First-principles data

r²SCAN+U predicts that H2Li3O16P4V2 (P1, No. 1) has a conduction-band effective mass along a of 2.9 m₀ and an electron effective mass me* at 12° to [011] of 47 m₀. r²SCAN+U gives Li2Fe(PO4)2 (P-1) a V/N of 11.0 Å^3/atom. r²SCAN+rVV10 gives C12H16CdK2N12O16 (C2/m, No. 12) a V/N of 9.7 Å^3/atom. r²SCAN+rVV10 gives PdPtTe3 (R-3, No. 148) a number of 4d electrons per palladium atom in filled states of 9.2, an EF-referenced center of mass of the occupied Pd 4d partial DOS of -3.49 eV, a number of 5d electrons per platinum atom in filled states of 8.9, an EF-referenced center of mass of the occupied Pt 5d partial DOS of -4.05 eV, a number of 5s electrons per tellurium atom in filled states of 1.9 and an EF-referenced center of mass of the occupied Te 5s partial DOS of -11.83 eV. r²SCAN predicts that Ga3La2Pt (Fmmm, No. 69) has a bandwidth of hyperbolic dispersion of 0.00 eV and a ⟨ε2^inter⟩ (800–2500 nm) of 36. r²SCAN+rVV10 gives Br3ClTc (Cc, No. 9) a number of 4d electrons per technetium atom in filled states of 5.3, a band center ε_4d − E_VBM of occupied Tc states of -2.88 eV, a number of 4p electrons per bromine atom in filled states of 5.2, a band center ε_4p − E_VBM of occupied Br states of -2.38 eV, a number of 3p electrons per chlorine atom in filled states of 5.3 and a band center ε_3p − E_VBM of occupied Cl states of -2.31 eV. r²SCAN gives Ba2Mg (I4/mmm, No. 139) a Ba–Mg nearest-neighbor distance of 3.77 angstrom. r²SCAN predicts that Cr2CAs (R-3m) has an ε″ (interband, 3 eV) of 16 and an ε″ (interband, 5 eV) of 12.